Calculated properties

When Au on Hf's site in HfZrO4 in Pc (polar orthorhombic phase, Hf and Zr in alternate (001) planes, charge -2, spin 1/2, about C1 symmetry, nucleus: O with 1 Hf at 2.14 Å, 2 Zr at 2.15 to 2.23 Å and 1 Au at 2.24 Å, 2.24 Å from the atom with the most spin) is calculated with PBEsol on HSE06 geometries, the a<sub>iso</sub>(¹⁷O) is -47.7 MHz, the uniaxial hyperfine constant b of the oxygen-17 nucleus (A∥ = a + 2b) is -14.8 MHz, the nuclear quadrupole coupling constant of ¹⁷O is -2.22 MHz and the Voronoi spin population of the atom is 0.095 electrons. We ran r²SCAN on HSE06 geometries on the point defect Te<sub>O</sub> in α-quartz SiO<sub>2</sub> in No. 154 (charge +1, spin 1/2, about C1 symmetry, nucleus: O with 2 Si at 1.61 to 1.62 Å, 2.97 Å from the atom with the most spin) (remark: in a test radical the isotropic part was over 25% off the all-electron value) and found that its a<sub>iso</sub>(¹⁷O) is -6.65 MHz and its uniaxial hyperfine constant b of the oxygen-17 nucleus (A∥ = a + 2b) is -2.40 MHz. When Mg on Al's site next to Si on Al's site in theta-Al2O3 in C2/m (charge -1, spin 1/2, on the Al site with 4 O at a mean 1.77 Å and the Al site with 6 O at a mean 1.93 Å, about C1 symmetry, nucleus: O with 1 Si at 1.71 Å and 2 Al at 1.87 to 1.90 Å, 1.71 Å from the atom with the most spin) is calculated with PBEsol on HSE06 geometries (remark: this charge is never the stable one), the a<sub>iso</sub>(¹⁷O) is -120 MHz, the uniaxial hyperfine constant b of the oxygen-17 nucleus (A∥ = a + 2b) is -8.70 MHz, the nuclear quadrupole coupling constant of ¹⁷O is 3.49 MHz and the Voronoi spin population of the atom is 0.073 electrons. We ran DD-PBE0 on HSE06 geometries on Co on Ti's site in tetragonal SrTiO3 in I4/mcm (charge 0, spin 1/2, about C1 symmetry, nucleus: O with 1 Ti at 1.93 Å, 1 Co at 1.94 Å and 4 Sr at 2.66 to 2.78 Å, 1.94 Å from the atom with the most spin) (remark: some of the distortion may be the host's own) and found that its a<sub>iso</sub>(¹⁷O) is -2.64 MHz, its uniaxial hyperfine constant b of the oxygen-17 nucleus (A∥ = a + 2b) is -4.83 MHz, its nuclear quadrupole coupling constant of ¹⁷O is -4.98 MHz and its Voronoi spin population of the atom is 0.011 electrons. We ran r²SCAN on HSE06 geometries on the point defect Re<sub>Ga</sub> in beta-Ga<sub>2</sub>O<sub>3</sub> (charge +3, spin 1/2, on the Ga site with 6 O at a mean 2.00 Å, about Cs symmetry, nucleus: O with 1 Re at 1.89 Å and 2 Ga at 1.96 Å, 1.89 Å from the atom with the most spin) (remark: in a test radical the isotropic part was over 25% off the all-electron value) and found that its a<sub>iso</sub>(¹⁷O) is 1.87 MHz and its uniaxial hyperfine constant b of the oxygen-17 nucleus (A∥ = a + 2b) is 2.38 MHz. When the Si<sub>Hf</sub>-Li<sub>i</sub> associate in monoclinic HfO<sub>2</sub> in No. 14 (charge 0, spin 1/2, about C1 symmetry, nucleus: O with 1 Si at 1.64 Å and 2 Hf at 2.10 to 2.19 Å, 1.64 Å from the atom with the most spin) is calculated with r²SCAN on HSE06 geometries (remark: this charge is never the stable one; in a test radical the isotropic part was over 25% off the all-electron value), the a<sub>iso</sub>(¹⁷O) is -57.4 MHz and the uniaxial hyperfine constant b of the oxygen-17 nucleus (A∥ = a + 2b) is -9.10 MHz. We ran r²SCAN on HSE06 geometries on the point defect Mo<sub>Zr</sub> in monoclinic ZrO<sub>2</sub> (charge -1, spin 3/2, about C1 symmetry, nucleus: O with 2 Zr at 2.04 to 2.12 Å and 1 Mo at 2.12 Å, 2.12 Å from the atom with the most spin) (remark: in a test radical the isotropic part was over 25% off the all-electron value) and found that its a<sub>iso</sub>(¹⁷O) is -0.51 MHz and its uniaxial hyperfine constant b of the oxygen-17 nucleus (A∥ = a + 2b) is 1.07 MHz. When the point defect Ti<sub>Hf</sub> in zircon-type HfSiO<sub>4</sub> (charge +1, spin 1/2, about C1 symmetry, nucleus: O with 1 Si at 1.65 Å, 1 Ti at 2.08 Å and 1 Hf at 2.32 Å, 2.63 Å from the atom with the most spin) is calculated with r²SCAN on HSE06 geometries (remark: in a test radical the isotropic part was over 25% off the all-electron value), the a<sub>iso</sub>(¹⁷O) is -8.83 MHz and the uniaxial hyperfine constant b of the oxygen-17 nucleus (A∥ = a + 2b) is -4.76 MHz. We ran hybrid DFT (HSE06) on the Al<sub>Ge</sub>-Y<sub>Ge</sub> associate in quartz-type GeO<sub>2</sub> (charge -1, spin 1/2, about C1 symmetry, nucleus: O with 1 Ge at 1.71 Å and 1 Al at 1.72 Å, 2.62 Å from the atom with the most spin) and found that its a<sub>iso</sub>(¹⁷O) is -9.19 MHz, its uniaxial hyperfine constant b of the oxygen-17 nucleus (A∥ = a + 2b) is -10.7 MHz, its nuclear quadrupole coupling constant of ¹⁷O is -5.56 MHz, its asymmetry parameter of the electric-field-gradient (EFG) tensor is 0.15, its Voronoi spin population of the atom is 0.059 electrons and its site-projected net spin of s character (PAW sphere) is 0.002 electrons. When the Zr<sub>Y</sub>-Zr<sub>Y</sub> associate in C-type Y<sub>2</sub>O<sub>3</sub> (charge -1, spin 1/2, on the Y site with 6 O at a mean 2.28 Å and the Y site with 6 O at a mean 2.28 Å, about C1 symmetry, nucleus: O with 4 Y at 2.24 to 2.34 Å, 4.05 Å from the atom with the most spin) is calculated with DD-PBE0 on HSE06 geometries, the a<sub>iso</sub>(¹⁷O) is -10.0 MHz, the uniaxial hyperfine constant b of the oxygen-17 nucleus (A∥ = a + 2b) is -2.31 MHz, the nuclear quadrupole coupling constant of ¹⁷O is -0.78 MHz and the Voronoi spin population of the atom is 0.041 electrons. When the point defect Cr<sub>Ti</sub> in rutile TiO<sub>2</sub> in No. 136 (charge +1, spin 1/2, about C1 symmetry, nucleus: O with 1 Cr at 1.91 Å and 2 Ti at 1.96 to 1.99 Å, 1.91 Å from the atom with the most spin) is calculated with hybrid DFT (HSE06), the a<sub>iso</sub>(¹⁷O) is 3.98 MHz, the uniaxial hyperfine constant b of the oxygen-17 nucleus (A∥ = a + 2b) is -5.33 MHz, the nuclear quadrupole coupling constant of ¹⁷O is -3.21 MHz, the asymmetry parameter of the electric-field-gradient (EFG) tensor is 0.48, the Voronoi spin population of the atom is -0.004 electrons and the site-projected net spin of s character (PAW sphere) is -0.001 electrons. When the Ti<sub>Mg</sub>-Vac<sub>Mg</sub> associate in B1 MgO (charge -2, spin 1, about C2v symmetry, nucleus: O with 6 Mg at 2.10 to 2.12 Å, 4.76 Å from the atom with the most spin, mean of 4 alike) is calculated with hybrid DFT (HSE06), the a<sub>iso</sub>(¹⁷O) is -0.31 MHz, the uniaxial hyperfine constant b of the oxygen-17 nucleus (A∥ = a + 2b) is -0.12 MHz, the nuclear quadrupole coupling constant of ¹⁷O is 0.08 MHz and the Voronoi spin population of the atom is 0.001 electrons. When the N<sub>O</sub>-Si<sub>La</sub> associate in A-La<sub>2</sub>O<sub>3</sub> (charge +3, spin 1/2, on the O site with 4 La at a mean 2.39 Å, about C1 symmetry, nucleus: O with 1 Si at 1.64 Å and 3 La at 2.43 to 2.59 Å, 2.75 Å from the atom with the most spin) is calculated with r²SCAN on HSE06 geometries (remark: in a test radical the isotropic part was over 25% off the all-electron value), the a<sub>iso</sub>(¹⁷O) is -5.01 MHz and the uniaxial hyperfine constant b of the oxygen-17 nucleus (A∥ = a + 2b) is -3.23 MHz. We ran DD-PBE0 on HSE06 geometries on Tc on the Zn site in zinc oxide (ZnO) (charge +3, spin 1, about C3v symmetry, nucleus: O with 3 Zn at 1.97 Å and 1 Tc at 2.11 Å, 2.11 Å from the atom with the most spin) and found that its a<sub>iso</sub>(¹⁷O) is 3.00 MHz, its uniaxial hyperfine constant b of the oxygen-17 nucleus (A∥ = a + 2b) is 1.18 MHz, its nuclear quadrupole coupling constant of ¹⁷O is -1.02 MHz and its Voronoi spin population of the atom is 0.018 electrons. When Ir on In's site in bixbyite In2O3 in Ia-3 (charge +2, spin 1, on the In site with 6 O at a mean 2.18 Å, about Ci symmetry, nucleus: O with 4 In at 2.10 to 2.28 Å, 4.01 Å from the atom with the most spin, mean of 2 alike) is calculated with r²SCAN on HSE06 geometries (remark: in a test radical the isotropic part was over 25% off the all-electron value), the a<sub>iso</sub>(¹⁷O) is -5.03 MHz and the uniaxial hyperfine constant b of the oxygen-17 nucleus (A∥ = a + 2b) is -1.48 MHz.